1. cubic ScN, +3% biaxial strain in the (111) plane: LDA lowest optical phonon frequency at Γ (imaginary shown as negative) 257.2 1/cm
2. SnZrBa2O6 (P4/mmm): RPBE hole effective mass (harmonic mean over directions) 1.206 m_e
3. Al5CuNiPt2 (P3m1), -0.75% uniaxial strain along [0001]: PBEsol mean transverse normal strain 0.366 %
4. TaScLi2S4 (P2/m), +1.5% uniaxial strain along [010]: PBE unit cell dimension a 6.112 Å, unit cell dimension b 3.548 Å, length of lattice vector c 6.291 Å, calculated density 4.480 g/cm^3, nearest-neighbor distance averaged over all atoms 2.545 Å, distance from lithium to the closest atom in its first coordination shell 2.564 Å